First-principles data

GaAlAs2 (P-4m2) with Cd on 12.5% of the Al sites (1.4×10²¹ cm⁻³), ordered alloy, periodic array of neutral dopants, at the undoped r2SCAN lattice, no spin-orbit coupling by TASK on r2SCAN geometries (remark: not checked against measurements) => EV − EF (undoped host with the same number of holes in jellium) 0.294 eV
NiCp(NO) adsorbed on Ni-terminated δ-Ni2Si(100) (axes b < a < c) precovered with 4.8 I per nm², 1.05 nm² cell by optB88-vdW//rev-vdW-DF2 (remark: the same calculation in rev-vdW-DF2 missed its lab check on clean surfaces) => binding energy to the surface (negative if bound) -1.50 eV